Simulation summary

Within optB88-vdW//rev-vdW-DF2, the reaction Si2H6* → SiH3SiH2* + H* on Mo(110) precovered with 10.7 F per nm² (1.12 nm² cell) (remark: not checked against measurements; the layer rearranges into a higher form than its reference, and a lower one may exist; an adsorbed state may be short-lived; it may split as it lands; the layer has a lower arrangement that the search missed) is found to have a ΔE<sub>rxn</sub> (species adsorbed separately) of -1.74 eV.
H–O bond cleavage in adsorbed OH on Ru(10-15), leaving H* and O* was studied in RPBE//rev-vdW-DF2 (remark: not checked against measurements), where its ΔE<sub>rxn</sub> (species adsorbed separately) equals -0.34 eV.